Computed values

compound & system & functional & remark & result \\
\hline
As-substituted 4H-SiC (P63mc, 2.78% of Si atoms replaced, dopant density 1.3×10²¹ cm⁻³) & periodic array of neutral dopants, site beside 4 C (quasi-cubic), at the undoped r2SCAN lattice, a competing form, moved to the site beside 4 C (hexagonal), site symmetry 3m & r2SCAN meta-GGA & not checked against measurements & excess energy over the preferred structure with the dopant on a site of 3m symmetry 0.04 eV; mean radius R1 of the first coordination shell of As 1.932 angstrom; min. NN distance of As 1.930 angstrom; longest As nearest-neighbor bond length 1.939 angstrom; displacement of the As atom from its ideal lattice site 0.01 angstrom \\
N-substituted Si (Fd-3m, dopant site fraction 3.12%, dopant density 1.5×10²¹ cm⁻³) & periodic array of neutral dopants, at the undoped r2SCAN lattice, a competing form, site symmetry -43m & r2SCAN meta-GGA & not checked against measurements & excess energy over the preferred structure with the dopant on a site of 3m symmetry 0.18 eV; mean radius R1 of the first coordination shell of N 2.043 angstrom; displacement of the N atom from its ideal lattice site 0.00 angstrom \\
N-substituted 4H-SiC (P63mc, 2.08% of Si atoms replaced, dopant density 1.0×10²¹ cm⁻³) & periodic array of neutral dopants, site beside 4 C (hexagonal), at the undoped r2SCAN lattice, second-lowest competing form, site symmetry m & r2SCAN meta-GGA & not checked against measurements & excess energy over the preferred structure with the dopant on a site of 3m symmetry -0.01 eV; mean radius R1 of the first coordination shell of N 1.806 angstrom; min. NN distance of N 1.593 angstrom; longest N nearest-neighbor bond length 2.438 angstrom; displacement of the N atom from its ideal lattice site 0.34 angstrom; M_tot per dopant 1 Bohr magnetons \\
Ga-substituted 4H-SiC (P63mc, 6.25% of C atoms replaced, dopant density 3.0×10²¹ cm⁻³) & periodic array of neutral dopants, site beside 4 Si (hexagonal), at the undoped r2SCAN lattice, a competing form, moved to the site beside 4 Si (quasi-cubic), site symmetry 3m & r2SCAN meta-GGA & not checked against measurements & excess energy over the preferred structure with the dopant on a site of 3m symmetry 0.07 eV; mean radius R1 of the first coordination shell of Ga 2.128 angstrom; min. NN distance of Ga 2.111 angstrom; longest Ga nearest-neighbor bond length 2.134 angstrom; displacement of the Ga atom from its ideal lattice site 0.10 angstrom \\
Ga-substituted 4H-SiC (P63mc, 2.78% of Si atoms replaced, dopant density 1.3×10²¹ cm⁻³) & periodic array of neutral dopants, site beside 4 C (hexagonal), at the undoped r2SCAN lattice, a competing form, moved to the site beside 4 C (quasi-cubic), site symmetry 3m & r2SCAN meta-GGA & not checked against measurements & excess energy over the preferred structure with the dopant on a site of 3m symmetry 0.05 eV; mean radius R1 of the first coordination shell of Ga 1.996 angstrom; min. NN distance of Ga 1.980 angstrom; longest Ga nearest-neighbor bond length 2.001 angstrom; displacement of the Ga atom from its ideal lattice site 0.02 angstrom \\
Sn-substituted 4H-SiC (P63mc, 2.78% of C atoms replaced, dopant density 1.3×10²¹ cm⁻³) & periodic array of neutral dopants, site beside 4 Si (hexagonal), at the undoped r2SCAN lattice, a competing form, moved to the site beside 4 Si (quasi-cubic), site symmetry 3m & r2SCAN meta-GGA & not checked against measurements & excess energy over the preferred structure with the dopant on a site of 3m symmetry 0.01 eV; mean radius R1 of the first coordination shell of Sn 2.264 angstrom; min. NN distance of Sn 2.263 angstrom; longest Sn nearest-neighbor bond length 2.267 angstrom; displacement of the Sn atom from its ideal lattice site 0.06 angstrom \\
Bi-substituted 4H-SiC (P63mc, 6.25% of C atoms replaced, dopant density 3.0×10²¹ cm⁻³) & periodic array of neutral dopants, site beside 4 Si (hexagonal), at the undoped r2SCAN lattice, a competing form, moved to the site beside 4 Si (quasi-cubic), site symmetry 3m & r2SCAN meta-GGA & not checked against measurements & excess energy over the preferred structure with the dopant on a site of 3m symmetry 0.21 eV; mean radius R1 of the first coordination shell of Bi 2.383 angstrom; min. NN distance of Bi 2.348 angstrom; longest Bi nearest-neighbor bond length 2.394 angstrom; displacement of the Bi atom from its ideal lattice site 0.00 angstrom \\
Fd-3m Si_(1−x)N_x with x = 0.781% (3.9×10²⁰ substitutional N atoms per cm³) & periodic array of neutral dopants, at the undoped r2SCAN lattice, a competing form, site symmetry -43m & r2SCAN meta-GGA & not checked against measurements & excess energy over the preferred structure with the dopant on a site of 3m symmetry 0.17 eV; mean radius R1 of the first coordination shell of N 2.043 angstrom; displacement of the N atom from its ideal lattice site 0.00 angstrom \\
Sb-substituted 4H-SiC (P63mc, 6.25% of Si atoms replaced, dopant density 3.0×10²¹ cm⁻³) & periodic array of neutral dopants, site beside 4 C (quasi-cubic), at the undoped r2SCAN lattice, a competing form, moved to the site beside 4 C (hexagonal), site symmetry 3m & r2SCAN meta-GGA & not checked against measurements & excess energy over the preferred structure with the dopant on a site of 3m symmetry 0.01 eV; mean radius R1 of the first coordination shell of Sb 2.045 angstrom; min. NN distance of Sb 2.039 angstrom; longest Sb nearest-neighbor bond length 2.063 angstrom; displacement of the Sb atom from its ideal lattice site 0.00 angstrom \\
P-substituted 4H-SiC (P63mc, 6.25% of Si atoms replaced, dopant density 3.0×10²¹ cm⁻³) & periodic array of neutral dopants, site beside 4 C (quasi-cubic), at the undoped r2SCAN lattice, a competing form, moved to the site beside 4 C (hexagonal), site symmetry 3m & r2SCAN meta-GGA & not checked against measurements & excess energy over the preferred structure with the dopant on a site of 3m symmetry 0.06 eV; mean radius R1 of the first coordination shell of P 1.840 angstrom; min. NN distance of P 1.836 angstrom; longest P nearest-neighbor bond length 1.841 angstrom; displacement of the P atom from its ideal lattice site 0.01 angstrom \\
Ga-substituted 4H-SiC (P63mc, 6.25% of Si atoms replaced, dopant density 3.0×10²¹ cm⁻³) & periodic array of neutral dopants, site beside 4 C (hexagonal), at the undoped r2SCAN lattice, a competing form, moved to the site beside 4 C (quasi-cubic), site symmetry 3m & r2SCAN meta-GGA & not checked against measurements & excess energy over the preferred structure with the dopant on a site of 3m symmetry 0.04 eV; mean radius R1 of the first coordination shell of Ga 1.986 angstrom; min. NN distance of Ga 1.962 angstrom; longest Ga nearest-neighbor bond length 1.994 angstrom; displacement of the Ga atom from its ideal lattice site 0.04 angstrom \\
Al-substituted 4H-SiC (P63mc, 6.25% of C atoms replaced, dopant density 3.0×10²¹ cm⁻³) & periodic array of neutral dopants, site beside 4 Si (hexagonal), at the undoped r2SCAN lattice, a competing form, moved to the site beside 4 Si (quasi-cubic), site symmetry 3m & r2SCAN meta-GGA & not checked against measurements & excess energy over the preferred structure with the dopant on a site of 3m symmetry 0.10 eV; mean radius R1 of the first coordination shell of Al 2.163 angstrom; min. NN distance of Al 2.141 angstrom; longest Al nearest-neighbor bond length 2.171 angstrom; displacement of the Al atom from its ideal lattice site 0.12 angstrom \\